According to r2SCAN, the (C_O–Hᵢ) defect complex in monoclinic Ga₂O₃ (O site (3 × Ga, 1.84–1.94 Å), q = +1) has a Bader charge of one Ga atom 1.4 Å from the defect center of 1.68 e, a Bader charge of one O atom 1.7 Å from the defect center of -1.33 e, a Bader charge of one O atom 2.0 Å from the defect center of -1.15 e, a Bader charge of one O atom 2.2 Å from the defect center of -1.30 e, a Bader charge of one Ga atom 2.2 Å from the defect center of 1.89 e and a Bader charge of one O atom 2.3 Å from the defect center of -1.30 e.
According to r2SCAN, Ga_As in zincblende GaAs (F-43m, No. 216) (in the q = -2 charge state) has a Bader charge of one Ga atom 0.0 Å from the defect center of -0.05 e, a mean Bader charge on 4 Ga atoms at 2.4 Å from the defect centre of 0.44 e and a mean Bader charge on 11 As atoms at 4.0 Å from the defect centre of -0.67 e.
According to r²SCAN on r²SCAN+rVV10 geometries, a surface Ga atom (bonded to 4 O, and to N of the adsorbate; 2.6 Å below the adsorbate-free surface's top heavy atom) beside intact adsorbed N2H4 on amorphous InGaZnO4 with 6.9 OH per nm² (coverage 0.86 per nm²) (remark: one small patch, and a learned potential made the glass; the surface is metastable, as it has a lower form) has a Bader atomic charge q(Ga) in the electronic ground state of 1.92 e and a final-state partial charge on Ga from Bader analysis, including the charge of the core hole of 2.30 e.